perovskite CaTiO3 with 1 Ga for Ti and 1 Nb for Ti in 8 formula units, lowest arrangement found, stress-free, space group P1, pseudocubic axes a ≤ b ≤ c by DFT-LDA (remark: the same calculation in PBEsol on the r2SCAN+rVV10 structure missed its lab check) -> optical permittivity along a 5.89, optical permittivity along b 5.93, optical permittivity along c 5.89
rutile TiO2, (111) film strained 25% of the way to the lattice of SnO2, space group C2/c, the ideal rutile cell's axes a ≤ b by DFT-LDA (remark: the same calculation in PBEsol on the r2SCAN+rVV10 structure missed its lab check; its symmetry isn't settled) -> optical permittivity along a 7.36, optical permittivity along b 7.36, optical permittivity along c 8.94
(La, Al) co-substituted perovskite SrTiO3 (1 La on Sr sites and 1 Al on Ti sites per 4 formula units), lowest arrangement found, (001) film clamped to the lattice of SrRuO3, space group P1, pseudocubic axes a ≤ b by DFT-LDA (remark: the same calculation in PBEsol on the r2SCAN+rVV10 structure missed its lab check; for one orientation of the dopants) -> optical permittivity along a 5.77, optical permittivity along b 5.63, optical permittivity along c 5.72
a (110) superlattice of perovskite SrTiO3 and BaTiO3, 2 and 2 cation planes in turn, stress-free, space group Pc, pseudocubic axes a ≤ b by DFT-LDA (remark: the same calculation in PBEsol on the r2SCAN+rVV10 structure missed its lab check) -> optical permittivity along a 6.32, optical permittivity along b 6.32, optical permittivity along c 6.39
perovskite BaTiO3:Zr (6 Zr_Ti per 8 f.u.), single SQS realization in space group P4mm, no external stress, a ≤ b ≤ c in the pseudocubic frame by PBEsol on r2SCAN+rVV10 geometries (remark: this method missed its lab check; its symmetry isn't settled) -> optical permittivity along a 5.19, optical permittivity along b 5.19, optical permittivity along c 5.01
perovskite SrTiO3 with 1 Mg for Sr in 8 formula units, stress-free, space group Amm2, pseudocubic axes a ≤ b ≤ c by PBEsol on r2SCAN+rVV10 geometries (remark: this method missed its lab check) -> optical permittivity along a 6.04, optical permittivity along b 5.67, optical permittivity along c 5.67
(Sc, W) co-doped rutile TiO2 with 2 Sc and 1 W on Ti sites in 8 formula units, most stable arrangement identified, unstressed, Imm2 (No. 44), ideal rutile frame with a ≤ b by DFT-LDA (remark: the same calculation in PBEsol on the r2SCAN+rVV10 structure missed its lab check) -> optical permittivity along a 6.46, optical permittivity along b 6.46, optical permittivity along c 7.37
LaLuO3 in its perovskite form, biaxially strained (001) film, ε = 0%, Pnma structure, pseudocubic axes a_pc ≤ b_pc by DFT-LDA (remark: the same calculation in PBEsol on the r2SCAN+rVV10 structure missed its lab check) -> optical permittivity along a 4.73, optical permittivity along b 4.52, optical permittivity along c 4.74
GdAlO3 in its perovskite form, Pnma, stress-free, axes a_pc ≤ b_pc ≤ c_pc by DFT-LDA (remark: the same calculation in PBEsol on the r2SCAN+rVV10 structure missed its lab check) -> optical permittivity along a 4.18, optical permittivity along b 4.32, optical permittivity along c 4.32
Ruddlesden-Popper Ca2ZrO4, (001) film at -2% biaxial strain, space group Pbca, the ideal Ruddlesden-Popper cell's axes a ≤ b by GGA-PBEsol (remark: the same calculation in PBEsol on the r2SCAN+rVV10 structure missed its lab check) -> optical permittivity along a 4.22, optical permittivity along b 4.22, optical permittivity along c 4.12
CaTiO3 in its perovskite form, Pnma, stress-free, axes a_pc ≤ b_pc ≤ c_pc by DFT-LDA (remark: the same calculation in PBEsol on the r2SCAN+rVV10 structure missed its lab check) -> optical permittivity along a 6.30, optical permittivity along b 6.34, optical permittivity along c 6.34
rutile TiO2 with 2 Ga_Ti and 1 V_O per 16-f.u. cell, space group Cm, lowest-energy configuration sampled, fully relaxed at zero pressure, a ≤ b in the parent rutile frame by DFT-LDA (remark: the same calculation in PBEsol on the r2SCAN+rVV10 structure missed its lab check) -> optical permittivity along a 6.50, optical permittivity along b 6.50, optical permittivity along c 7.86
rutile-type TiO2, (111) epilayer, in-plane strain ε_∥ = +1%, space group C2, rutile prototype axes a ≤ b by GGA-PBEsol (remark: the same calculation in PBEsol on the r2SCAN+rVV10 structure missed its lab check) -> optical permittivity along a 7.07, optical permittivity along b 7.07, optical permittivity along c 8.71
rutile-type TiO2 with 1 La on the Ti sublattice and 1 F on the O sublattice per 16-formula-unit cell, space group Cm, lowest-energy configuration sampled, fully relaxed at zero pressure, a ≤ b in the parent rutile frame by PBEsol on r2SCAN+rVV10 geometries (remark: this method missed its lab check; the rutile cell is partly reconstructed; the rutile cell can't hold a distortion that may lower it) -> optical permittivity along a 6.62, optical permittivity along b 6.70, optical permittivity along c 7.78
rutile TiO2 with 4 Sc for Ti and 4 Sb for Ti in 8 formula units, lowest arrangement found, stress-free, space group Cmmm, the ideal rutile cell's axes a ≤ b by DFT-LDA (remark: the same calculation in PBEsol on the r2SCAN+rVV10 structure missed its lab check) -> optical permittivity along a 4.38, optical permittivity along b 4.38, optical permittivity along c 4.91
periodic (001) heterostructure of rutile-structured TiO2 and SiO2, 1 and 1 cation planes in turn, stress-free, space group Cmmm, the ideal rutile cell's axes a ≤ b by DFT-LDA (remark: the same calculation in PBEsol on the r2SCAN+rVV10 structure missed its lab check) -> optical permittivity along a 5.25, optical permittivity along b 5.25, optical permittivity along c 6.56